Calculated properties

Bi3 Sb1 Y4 (Pm-3m), (100) surface plane | r2SCAN+rVV10 | surface energy 0.70 J/m²
B3 N3 Te1 Zn1 (P-3) | r²SCAN | energy above competing phases 30 meV/atom
Os1 Ru3 Si2 Zr2 (R3m) | DD-RSH-CAM with spin-orbit coupling | calculated band gap 0.75 eV
AlSiAs (P3m1) | HSE06 | calculated least direct gap 0.44 eV | calculated band gap with spin-orbit coupling 0.07 eV
Sr5Ta6O20 (P-1) | HSE06 | calculated least direct gap 4.38 eV
In1 O8 Te2 V1 (P21/c) | r2SCAN+rVV10 | net moment 0.00 μB per atom
Cs2 Te2 (Cmce) | r2SCAN+rVV10 | energy of formation -1.07 eV per atom
B4 Bi1 Lu2 O12 Sc1 (P1), (001) surface plane | r²SCAN | surface energy 0.85 J/m²
Mg2 Pd2 Sn1 (P4/mbm) | a learned potential, on a structure that the potential relaxed and DFT didn't | volume by a learned potential, on a structure that it relaxed and DFT didn't 17.49 Å³ per atom | formation energy by a learned potential, on a structure that it relaxed and DFT didn't -0.610 eV per atom | energy above rivals by a learned potential, on a structure that it relaxed and DFT didn't 57 meV per atom
Pt1 Sr1 Te1 (P213) | r2SCAN+rVV10 | bulk modulus 64 GPa
Au1 N1 Pd3 (Pm-3m), (211) surface plane | r²SCAN | surface energy 1.45 J/m²
H2Si2C2O (P-3m1) | HSE06 | calculated band gap 4.76 eV